DFT results

## Se on Si's site near the interface of pseudomorphic Si0.75Ge0.25 on Si(001), Δz = 2.0 Å into Si from interface 1, site with coordination 4 (all Si)
HISS results
remark: one site in one model; shallow levels aren't counted
energetically favoured charge state with EF at the top of the Si₀.₇₅Ge₀.₂₅ valence band: 2 e
favored charge state under n-type-limit conditions, EF = EC of Si₀.₇₅Ge₀.₂₅: 0.00 e

## O_i near the SiO₂/Si-strained Si₀.₇₅Ge₀.₂₅(110) interface, d = 3.3 Å from interface 1 into a-SiO₂, bonding: 2 Si (q = 0), 2 Si (q = -2)
TASK results
remark: one site in one model; shallow levels aren't counted; its rebonding leaves an atom further out short of a bond
energetically favoured charge state with EF at the top of the Si₀.₇₅Ge₀.₂₅ valence band: 0.00 e
favored charge state under n-type-limit conditions, EF = EC of Si₀.₇₅Ge₀.₂₅: -1 e